formula; system; functional; remark; adsorption energy for molecular (undissociated) adsorption, negative if favourable [eV]
methyl-functionalized amorphous SiO2 (model of SiOCH) with 2.8 Si-CH3/nm² and 1.4 OH/nm²; "RuO4 adsorbed on a full inhibitor layer of butyltrihydroxysilane (bound by Si(nBu)(OH)3 → SiC4H11O3* + H*; 2.8 per nm²), 1.45 nm² of surface per supercell"; optB88-vdW//r2SCAN+rVV10; "not checked against measurements; one patch of a glass that a learned potential made; the slab may have a lower form"; -0.60
bare W(110) slab; "ZrCl4 adsorbed on a full inhibitor layer of butanethiol (bound by BuSH → C4H9* + S* + ½ H2; 2.7 per nm²), 1.48 nm² of surface per supercell"; rev-vdW-DF2//r2SCAN+rVV10; not checked against measurements; -0.85
bare TiN(100); "bis(tert-butylimido)bis(dimethylamido)molybdenum adsorbed on a full inhibitor layer of acetylacetone (enol) (bound by Hacac → C5H7O2* + ½ H2; 3.4 per nm²), 1.78 nm² cell"; optB88-vdW//r2SCAN+rVV10; "not checked against measurements; its electronic state is in doubt"; -1.05
amorphous Al2O3 surface with an OH density of 7.2 nm⁻²; "bis(ethylcyclopentadienyl)ruthenium adsorbed on a full inhibitor layer of acetic acid (bound by AcOH + OH* → C2H3O2* + H2O; 5.4 per nm²), 1.11 nm² of surface per supercell"; ωB97M-V//r2SCAN+rVV10; "not checked against measurements; crowded by its periodic images; one patch of a glass that a learned potential made; the reference layer relaxed to a lower form; the slab has a lower form"; -0.92
bare Ru(0001) slab; "tetrakis(dimethylamido)hafnium adsorbed on a full inhibitor layer of 3-hexyne (bound by hexyne → C6H9* + ½ H2; 3.2 per nm²), less one molecule per cell,, 1.57 nm² of surface per supercell"; optB88-vdW//r2SCAN+rVV10; "not checked against measurements; a better pose may have been missed"; -0.84
a-Si3N4 with 4.3 NH2/nm² and 4.3 NH/nm²; AsH3 adsorbed, 1.16 nm² of surface per supercell; r2SCAN+rVV10; "not checked against measurements; one patch of a glass that a learned potential made; the slab has a lower form"; -0.39
Mo(110)-(2×1)-O (0.5 ML, threefold hollow sites); tricarbonyl(2,3-dimethylbutadiene)ruthenium adsorbed, 1.12 nm² of surface per supercell; r2SCAN+rVV10; "not checked against measurements; includes a rearrangement of the surface"; -2.36